Calculated properties

## NaTa$_3$N$_5$ (space group Cmcm), (010) face
DFT-r2SCAN results
r²SCAN ΔE$_{ads}$(O): -1.934 eV

## Sm$_3$InC (space group Pm$\bar{3}$m)
DFT-r2SCAN results
formation energy per atom: -0.56 eV atom⁻¹

## CaZnBi$_2$ (space group I4/mmm), (105) face
DFT-r2SCAN results
r²SCAN adsorption energy E$_{ads}$ of molecularly adsorbed H$_2$: -0.12 eV

## Cr2Mn3Ga (space group P-3m1)
DFT-r2SCAN results
total magnetic moment per atom: 0.78 Bohr magnetons per atom

## V5B6 (space group Cmmm)
DFT-PBEsol results
formation energy per atom: -0.89 eV atom⁻¹

## Ca$_2$Hf$_3$O$_8$ (space group C2/m), interstitial sodium
r2SCAN, against HSE06's band edges results
donor ionization energy ΔE$_D$ from the conduction band edge: 0.60 eV
ionization energy of the deepest defect level, measured from the nearer band edge: 0.60 eV

## Ga$_2$Te$_3$ (space group Imm2)
DFT-HSE06 results
calculated minimum direct band gap: 1.18 eV
calculated E$_g$^SOC: 0.93 eV
lab value: Ga2Te3 (sphalerite, F-43m): band gap 1.35 eV (298 K)

## paraelectric Sn$_2$P$_2$S$_6$
DFT-r2SCAN results
total magnetic moment per atom: 0.00 Bohr magnetons per atom

## CuIn$_3$Se$_5$ (space group Fdd2), anion: Se
DFT-r2SCAN results
ΔE$_{rxn}$ for hydrolytic decomposition yielding H$_2$Se: 0.19 eV per H₂O

## Ta$_7$V$_6$ (space group R$\bar{3}$m)
DFT-PBEsol results
G: 52 GPa
Young's modulus of elasticity: 144 GPa

## CdHfO$_3$ (space group Pnma)
DFT-r2SCAN results
calculated density: 9.05 g/cm3
energy relative to competing phases: 18 meV/atom
cohesive energy: 5.96 eV atom⁻¹

## double perovskite Ba$_2$MnMoO$_6$
DFT-HSE06 results
calculated band gap E$_g$: 2.27 eV

## KAu$_3$Sn$_3$ (space group Pmmn), (011) face
DFT-r2SCAN results
surface formation energy: 0.49 J/m2

## Y$_{16}$Si$_{48}$N (space group P4mm), no spin
DFT-r2SCAN results
calculated density: 4.06 g/cm3
cohesive energy: 4.83 eV atom⁻¹
electronic DOS g(E$_F$): 0.33 per eV per atom

## MgAs2 (space group I4122)
r2SCAN+rVV10 results
formation energy per atom: -0.41 eV atom⁻¹

## La$_2$Au$_3$Zn (space group Fmmm)
DFT-r2SCAN results
mean atomic volume: 23.8 Å³/atom

## Ca$_2$Ag$_2$Al (space group Immm), neutral calcium vacancy, Ca-rich
DFT-r2SCAN results
formation enthalpy: 2.25 eV

## BaAl2Te4 (space group P4/nbm), (100) surface
r2SCAN+rVV10 results
surface formation energy: 0.32 J/m2

## NaTlBaO$_3$ (space group C2/c)
DFT-HSE06 results
calculated minimum direct band gap: 2.40 eV

## LiMg$_2$ (space group P$\bar{3}$m1)
DFT-r2SCAN results
calculated density: 1.41 g/cm3
energy relative to competing phases: 41 meV/atom
cohesive energy: 1.68 eV atom⁻¹
electronic DOS g(E$_F$): 0.39 per eV per atom

## KYP$_2$O$_7$ (space group P2$_1$/m)
DD-RSH-CAM with spin-orbit coupling results
calculated lowest direct band-to-band transition energy minus band gap in DD-RSH-CAM: 0.00 eV

## triclinic In17TcSe27 (space group P1, #1)
r2SCAN+rVV10 results
calculated density: 5.91 g/cm3
energy relative to competing phases: 30 meV/atom
cohesive energy: 3.41 eV atom⁻¹
electronic DOS g(E$_F$): 0.00 per eV per atom

## Lu$_3$HgN (space group Pm$\bar{3}$m)
DFT-r2SCAN results
bulk modulus B: 108 GPa

## Y$_3$H$_2$ (space group P6$_3$/mmc)
r2SCAN+rVV10 results
G: 35 GPa
Young's modulus of elasticity: 87 GPa

## BiTiNbO$_6$ (space group Pna2$_1$), (210) face
DFT-r2SCAN results
r²SCAN adsorption energy E$_{ads}$ of molecularly adsorbed H$_2$: -0.14 eV

## KNbO$_3$ (space group Amm2)
r2SCAN+rVV10 results
calculated density: 4.65 g/cm3
energy relative to competing phases: -90 meV/atom
cohesive energy: 6.08 eV atom⁻¹
lab value: density 4.59 g/cm³ (298 K)

## Zn$_2$GaO$_2$N (space group Cmc2$_1$)
evGW0 from r2SCAN results
smallest direct gap from eigenvalue self-consistent GW0: 3.06 eV

## orthorhombic NpRuGa2 (space group Cmcm, #63)
DFT-r2SCAN results
remark: the magnetic order is undecided
largest local moment: 3.22 μ_B
spontaneous magnetization: 0.57 T
magnitude of the spin polarisation P at the Fermi energy: 44 %
ferromagnetic stabilization energy relative to the lowest competing magnetic order: 3 meV per magnetic atom

## In3AsO7 (space group C2221), (021) surface
DFT-r2SCAN results
surface formation energy: 1.28 J/m2

## Pb$_3$(BO$_3$)$_2$ (space group C2/m)
r2SCAN+rVV10 results
calculated density: 7.54 g/cm3
energy relative to competing phases: 21 meV/atom
cohesive energy: 5.43 eV atom⁻¹

## LiGaO$_2$ (space group Pna2$_1$)
r2SCAN, averaged at 300 K, over all directions results
avg. m$_h$*: 1.94 mₑ

## Zn3BeSe4 (space group P-43m), Tl on Zn's site
the study of a defect (r2SCAN, against HSE06's band edges) results
defect formation energy at mid-gap under the most favorable growth conditions: 1.05 eV